Simulation summary

MoCrN2 (P63/mmc, no. 194)
functional: PW91
remark: doubtful: it includes the strain energy of another functional's geometry
energy of formation: -0.65 eV/atom

PtPdGeSi (Pm, no. 6), 1 + 1 superlattice
functional: DFT (PBEsol)
energy of formation: -0.61 eV/atom

Ta2SrLi2O7 (I4/mmm, no. 139)
functional: SevenNet-0 (machine-learned potential)
energy of formation: -2.84 eV/atom

LiNaTe (P4/nmm, no. 129)
functional: DFT (PBEsol)
energy of formation: -0.98 eV/atom

TaTiN2 (P-6m2, no. 187)
functional: DFT (PBEsol)
remark: doubtful: it includes the strain energy of another functional's geometry
energy of formation: -1.55 eV/atom

Na2O (Pn-3m, no. 224)
functional: PBEsol+D3(BJ)
remark: doubtful: it includes the strain energy of another functional's geometry
energy of formation: -1.00 eV/atom
experiment: Na2O (Fm-3m): formation enthalpy -414.22 kJ/mol (298.15 K)

PtRuNi2Si2Ge2 (P1), 2 + 2 superlattice
functional: DFT (PBE)
energy of formation: -0.45 eV/atom

CdZnO2 (P-4m2)
functional: MACE-MPA-0 (machine-learned potential)
energy of formation: -1.33 eV/atom

SnIn3PdCuAu2 (Pm, no. 6), 2 + 2 superlattice
functional: r2SCAN+SOC
remark: doubtful: it includes the strain energy of another functional's geometry
energy of formation: -0.21 eV/atom

Al2AsPS4Se4 (P2, no. 3), 1 + 1 superlattice
functional: PET-MAD-S 1.6+D3(BJ) (machine-learned potential)
energy of formation: -0.56 eV/atom

SnZrO4 (P21/c, no. 14)
functional: DFT (PBEsol)
energy of formation: -2.59 eV/atom

Au2Bi2PNCl2 (R3m), 1 + 1 superlattice
functional: rSCAN
remark: doubtful: it includes the strain energy of another functional's geometry
energy of formation: 0.24 eV/atom

MoWGe2Si2 (P4mm), 1 + 1 superlattice
functional: TPSS
remark: doubtful: it includes the strain energy of another functional's geometry
energy of formation: -0.28 eV/atom

HfGeZr2O8 (P1, no. 1), 2 + 2 superlattice
functional: r2SCAN meta-GGA
remark: doubtful: it includes the strain energy of another functional's geometry
energy of formation: -3.30 eV/atom

NbTaCN (Pma2, no. 28), 2 + 2 superlattice
functional: DFT (PBE)
energy of formation: -0.85 eV/atom

SnTiSe4 (P2221, no. 17), 2 + 2 superlattice
functional: SevenNet-l3i5 (machine-learned potential)
energy of formation: -0.61 eV/atom

CdPbHg2Se4 (P3m1), 1 + 1 superlattice
functional: SevenNet-l3i5 (machine-learned potential)
energy of formation: -0.36 eV/atom

SnHfBaSrO6 (P4mm, no. 99), 1 + 1 superlattice
functional: MS2
remark: doubtful: it includes the strain energy of another functional's geometry
energy of formation: -3.01 eV/atom

AgLiF (C2/m, no. 12), 2 + 2 superlattice
functional: DFT (PBEsol)
energy of formation: -1.59 eV/atom

CdPb3Se2S2 (R3m, no. 160), 2 + 2 superlattice
functional: DFT (PBE)
remark: doubtful: it includes the strain energy of another functional's geometry
energy of formation: -0.52 eV/atom

PdNi (P-6m2, no. 187), 3 + 3 superlattice
functional: DFT (PBE)
energy of formation: 0.09 eV/atom

ordered PbSnTe0.5S0.5Se (P4/mmm, no. 123), 2 + 2 superlattice
functional: r2SCAN meta-GGA
energy of formation: -0.47 eV/atom

SbAlNAs (P3m1)
functional: MACE-MPA-0 (machine-learned potential)
energy of formation: -0.05 eV/atom

ordered Li3OBr0.5Cl0.5 (P4/mmm, no. 123), 1 + 1 superlattice
functional: DFT-LDA
remark: doubtful: it includes the strain energy of another functional's geometry
energy of formation: -2.01 eV/atom

NbZrCN (R3m, no. 160)
functional: DFT (PBEsol)
energy of formation: -1.23 eV/atom

BaO2 (Cmcm)
functional: DFT (PBEsol)
energy of formation: -1.90 eV/atom
experiment: BaO2 (I4/mmm): formation enthalpy -634 kJ/mol (298 K)

ordered Mg0.5Cd0.5Cl2 (C2/m, no. 12)
functional: SevenNet-0+D3(BJ) (machine-learned potential)
energy of formation: -1.64 eV/atom

ordered Hf1.5Zr1.5CN (Pm, no. 6), 1 + 1 superlattice
functional: r2SCAN meta-GGA
remark: doubtful: it includes the strain energy of another functional's geometry
energy of formation: -1.25 eV/atom

Li2ClBr (Pmc21)
functional: DFT (PBEsol)
energy of formation: -1.76 eV/atom

WSeTe, sheet
functional: BLYP
remark: doubtful: it includes the strain energy of another functional's geometry
energy of formation: -0.08 eV/atom

Ni3SeS (P3, no. 143), 3 + 3 superlattice
functional: DFT (PBE)
remark: doubtful: it includes the strain energy of another functional's geometry
energy of formation: -0.27 eV/atom

AuLiMg2 (R-3m, no. 166), 4 + 4 superlattice
functional: SevenNet-l3i5 (machine-learned potential)
energy of formation: -0.37 eV/atom